Simulation summary

We ran DFT-HSE06 on an O vacancy near the SiO2/4H-SiC(1-100) interface (1.2 Å from interface 2 in a-SiO2, coordinated by 2 Si) (remark: one site in one model; a metastable level; the defect moves or rebonds away from this site; this method missed its lab check) and found that its fixed-geometry -1 → -2 level above the valence-band edge of 4H-SiC is 3.02 eV, its E_rel (q: -1 → -2, after the vertical transition) is 0.62 eV, its fixed-geometry -2 → -1 level above the valence-band edge of 4H-SiC is 1.74 eV, its E_rel (q: -2 → -1, after the vertical transition) is 0.65 eV and its mass-weighted displacement ΔQ between charge states -1 and -2 is 2.0 amu^½ Å.